We ran r²SCAN on Na3PaNp2S6 in C2/m, No. 12 and found that its sizes of spin moments (with spin-orbit coupling, Pa) is 1.04 μB, its sizes of spin moments (with spin-orbit coupling, Np) is 3.58 μB and its net spin moment (with spin-orbit coupling) is 9.68 μB per formula unit.
When Ni2FeTe2 in P2_1/m, No. 11 is calculated with r²SCAN, the sizes of spin moments (with spin-orbit coupling, Ni) is 0.27 μB, the sizes of spin moments (with spin-orbit coupling, Fe) is 2.94 μB and the net spin moment (with spin-orbit coupling) is 2.94 μB per formula unit.
When Hf2CrPd9 in P4/mmm, No. 123 is calculated with r²SCAN, the sizes of spin moments (with spin-orbit coupling, Cr) is 3.52 μB.
When Ti4FeSb2 in I4/mcm, No. 140 is calculated with r²SCAN, the sizes of spin moments (with spin-orbit coupling, Ti) is 0.42 μB and the sizes of spin moments (with spin-orbit coupling, Fe) is 1.75 μB.
We ran r²SCAN on Ce2Pt2In in P4/mbm, No. 127 and found that its sizes of spin moments (with spin-orbit coupling, Ce) is 0.74 μB.
We ran r2SCAN+rVV10 on RbGd2CuTe4 in Cmcm and found that its sizes of spin moments (with spin-orbit coupling, Gd) is 6.99 μB.
We ran r²SCAN on Ni5RhPt6 in Immm, No. 71 and found that its sizes of spin moments (with spin-orbit coupling, Ni) is 0.93 μB, its sizes of spin moments (with spin-orbit coupling, Rh) is 0.78 μB, its sizes of spin moments (with spin-orbit coupling, Pt) is 0.37 μB and its net spin moment (with spin-orbit coupling) is 7.17 μB per formula unit.
When TlCuScBr6 in C2 is calculated with r2SCAN+rVV10, the sizes of spin moments (with spin-orbit coupling, Cu) is 0.48 μB.
We ran r2SCAN+U on Cs2USBr5 in I4mm, No. 107 and found that its sizes of spin moments (with spin-orbit coupling, U) is 1.09 μB.
We ran r2SCAN+U+rVV10 on TlMoCl6 in R-3m and found that its sizes of spin moments (with spin-orbit coupling, Mo) is 0.78 μB and its net spin moment (with spin-orbit coupling) is 0.99 μB per formula unit.
When CeAuGe in P63/mmc is calculated with r²SCAN, the sizes of spin moments (with spin-orbit coupling, Ce) is 1.00 μB and the net spin moment (with spin-orbit coupling) is 1.03 μB per formula unit.
When NaVI4 in P-1, No. 2 is calculated with r2SCAN+U+rVV10, the sizes of spin moments (with spin-orbit coupling, V) is 2.08 μB and the net spin moment (with spin-orbit coupling) is 2.01 μB per formula unit.